RPBE ΔSCF on r2SCAN+rVV10 geometries gives a C atom (bonded to H and 2 C, and to W of the surface) of intact adsorbed HfCp(NMe2)3 on bare W(110) (coverage 0.88 per nm²) (remark: its lab check passed, but had no case like this; partly dissociated, with a bond stretched by over 18%) a C 1s core-level binding energy (CLBE, Fermi-level reference, aligned to one measured peak) of 284.15 eV.
HSE06 ΔSCF on r2SCAN+rVV10 geometries predicts that a C atom (in C5H10O2; bonded to 2 O and C, and to C of the surface) of reacted tBuCOOH (turned into C6H13O2 (with CH3 from the slab, on Si)) on amorphous SiO<sub>2</sub> terminated with 2.1 OSiMe3 and 2.1 OH per nm² (adsorbed at an areal density of 0.69/nm²) (remark: its lab check passed, but had no case like this; one small patch, and a learned potential made the glass; the surface is metastable, as it has a lower form; other products may be lower) has a C 1s BE (vs. E<sub>vac</sub> of the adsorbate-free surface, one-point calibration to experiment) of 292.45 eV.
r2SCAN ΔSCF on r2SCAN+rVV10 geometries predicts that a C atom (in C2H6FSi; bonded to 3 H and Si, and to Mo of the surface) of reacted SiMe3F (split into C2H6FSi (on Mo) and CH3 (on Mo)) on bare Mo(110) (coverage 0.89 per nm²) (remark: its lab check passed, but had no case like this; other products may be lower) has a C 1s core-level binding energy (CLBE, Fermi-level reference, aligned to one measured peak) of 283.99 eV.
HSE06 ΔSCF on r2SCAN+rVV10 geometries gives a C atom (bonded to H and 2 C) of intact adsorbed 2,2,6,6-tetramethyl-3,5-heptanedione (enol) on amorphous Al<sub>2</sub>O<sub>3</sub> surface at a coverage of 7.2 OH per nm² (adsorbed at an areal density of 0.45/nm²) (remark: its lab check passed, but had no case like this; one small patch, and a learned potential made the glass; the surface is metastable, as it has a lower form) a C 1s BE (vs. E<sub>vac</sub> of the adsorbate-free surface, one-point calibration to experiment) of 290.09 eV.
PBEsol ΔSCF on r2SCAN+rVV10 geometries gives a C atom (in C9H17N2O3Zr; bonded to 2 H, N and O) of the adsorbed product of the step O-Zr(C5H5)(NMe2)2* + O3 → O-Zr(C5H5)(NMe2)(NMeCH2-OOOH)* (earlier: ZrCp(NMe2)3 binds at O-H and loses NMe2 as HNMe2) on hydroxylated monoclinic ZrO<sub>2</sub> (-111) facet with 4.5 μ-OH groups per nm² (adsorbed at an areal density of 0.75/nm²) (remark: its lab check passed, but had no case like this; the product may have lower forms) a C 1s BE (vs. E<sub>vac</sub> of the adsorbate-free surface, one-point calibration to experiment) of 291.44 eV.
r2SCAN ΔSCF on r2SCAN+rVV10 geometries predicts that a C atom (bonded to 2 H, C and Ga; one of 3 alike) of intact adsorbed GaEt3 on β-Si<sub>3</sub>N<sub>4</sub>(0001) surface with 6.0 OH and 6.0 NH groups per nm² (adsorbed at an areal density of 0.67/nm²) (remark: its lab check passed, but had no case like this; the surface is metastable, as it has a lower form) has a C 1s BE (vs. E<sub>vac</sub> of the adsorbate-free surface, one-point calibration to experiment) of 288.61 eV.
RPBE ΔSCF on r2SCAN+rVV10 geometries predicts that a C atom (in CH3Cl2Si; bonded to 3 H and Si) of reacted SiMeCl3 (split into CH3Cl2Si (on Ti) and Cl (on Ti)) on pristine TiN(100) (adsorbed at an areal density of 0.86/nm²) (remark: its lab check passed, but had no case like this; other products may be lower; the hole is probably overscreened in this small cell; a charge-transfer final state, so the main line may lie higher) has a C 1s core-level binding energy (CLBE, Fermi-level reference, aligned to one measured peak) of 284.59 eV.
r2SCAN ΔSCF on r2SCAN+rVV10 geometries gives a C atom (bonded to 3 H and Al) of intact adsorbed AlMeCl2 on OH-terminated m-HfO<sub>2</sub>(-111) (terminal OH: 2.3 nm⁻², bridging OH: 2.3 nm⁻²) (adsorbed at an areal density of 0.76/nm²) (remark: its lab check passed, but had no case like this; a bond of the surface opens) a C 1s BE (vs. E<sub>vac</sub> of the adsorbate-free surface, one-point calibration to experiment) of 287.77 eV.
HSE06 ΔSCF on r2SCAN+rVV10 geometries predicts that a C atom (bonded to O and 2 C, and to C of the surface; one of 2 alike) of intact adsorbed acetylacetone (enol) on clean hexagonal 4H-SiC(11-20) (adsorbed at an areal density of 0.93/nm²) (remark: at best metastable, as a reacted form is lower) has a C 1s BE (vs. E<sub>vac</sub> of the adsorbate-free surface, one-point calibration to experiment) of 291.92 eV and an E<sub>B</sub>(C 1s) − E<sub>B</sub>(substrate C 1s) of 4.02 eV.
PBEsol ΔSCF on r2SCAN+rVV10 geometries predicts that a C atom (bonded to 3 H and Si; one of 3 alike) of intact adsorbed SiMe3(NMe2) on bare GaN(10-10) (coverage 1.01 per nm²) (remark: its lab check passed, but had no case like this; at best metastable, as a reacted form is lower) has a C 1s BE (vs. E<sub>vac</sub> of the adsorbate-free surface, one-point calibration to experiment) of 289.35 eV.
HSE06 ΔSCF on r2SCAN+rVV10 geometries predicts that a C atom (in C5H13InNO; bonded to 2 H and 2 C) of the adsorbed product of the step O-InMe(dmp)* + H2O → O-In(OH)(dmp)* + CH4 (earlier: InMe2(dmp) binds at O-H and loses Me as CH4; dmp = 3-dimethylaminopropyl) on hydroxylated wurtzite ZnO(0001) surface with 5.6 OH per nm² in bridge sites (adsorbed at an areal density of 0.92/nm²) (remark: its lab check passed, but had no case like this; the slab has an unscreened polarization field; the slab's own field lowers the top's lines by roughly 0.2 eV against the substrate's; the product may have lower forms) has a C 1s BE (vs. E<sub>vac</sub> of the adsorbate-free surface, one-point calibration to experiment) of 288.73 eV.
HSE06 ΔSCF on r2SCAN+rVV10 geometries gives a C atom (in C6H16HfN2; bonded to 3 H and N; one of 2 alike) of the adsorbed product of the step O-H* + O-Hf(NEtMe)3* → (O)2Hf(NEtMe)2* + HNEtMe (earlier: Hf(NEtMe)4 binds at O-H and loses NEtMe as HNEtMe) on amorphous Ta2O5 with 4.7 OH per nm² (coverage 0.79 per nm²) (remark: its lab check passed, but had no case like this; one small patch, and a learned potential made the glass; the surface is metastable, as it has a lower form; the product may have lower forms) a C 1s BE (vs. E<sub>vac</sub> of the adsorbate-free surface, one-point calibration to experiment) of 290.39 eV.
r2SCAN ΔSCF on r2SCAN+rVV10 geometries gives a C atom (in C11H24N3Zr; bonded to H, 2 C and Zr; one of 5 alike) of reacted ZrCp(NMe2)3 (turned into C11H24N3Zr (with H from the slab, on O)) on (OH + H)/Si<sub>0.5</sub>Ge<sub>0.5</sub>(100) (Si–OH and Ge–H on each dimer, alternate sides of the row) (adsorbed at an areal density of 0.82/nm²) (remark: its lab check passed, but had no case like this; one random arrangement of the alloy; other products may be lower) a C 1s BE (vs. E<sub>vac</sub> of the adsorbate-free surface, one-point calibration to experiment) of 289.30 eV.
r2SCAN ΔSCF on r2SCAN+rVV10 geometries predicts that a C atom (in C9H24N3Ti; bonded to 2 H, N and C; one of 3 alike) of the adsorbed product of the step O-H* + Ti(NEtMe)4 → O-Ti(NEtMe)3* + HNEtMe on OH-terminated anatase TiO<sub>2</sub>(001) (4.7 terminal OH nm⁻²) (adsorbed at an areal density of 0.78/nm²) (remark: its lab check passed, but had no case like this; the real surface's full reconstruction is left out; the product may have lower forms) has a C 1s BE (vs. E<sub>vac</sub> of the adsorbate-free surface, one-point calibration to experiment) of 290.63 eV.
RPBE ΔSCF on r2SCAN+rVV10 geometries gives a C atom (in C2H5; bonded to 2 H and C, and to 2 Ru of the surface) of reacted ZnEt2 (split into C2H5Zn (on Ru) and C2H5 (on Ru)) on Ru(0001), with a quarter layer of O in hcp hollows (2×2) (coverage 0.57 per nm²) (remark: its lab check passed, but had no case like this; other products may be lower) a C 1s core-level binding energy (CLBE, Fermi-level reference, aligned to one measured peak) of 283.84 eV.
PBEsol ΔSCF on r2SCAN+rVV10 geometries predicts that a C atom (in a molecule with no bond to the surface; bonded to 3 H and Si; one of 3 alike) of intact adsorbed SiMe3(OMe) on Si(100)-(2×1) with one OH and one H coadsorbed on each dimer in a non-alternating arrangement along the row (adsorbed at an areal density of 0.85/nm²) (remark: its lab check passed, but had no case like this; the surface is metastable, as it has a lower form) has a C 1s BE (vs. E<sub>vac</sub> of the adsorbate-free surface, one-point calibration to experiment) of 289.51 eV.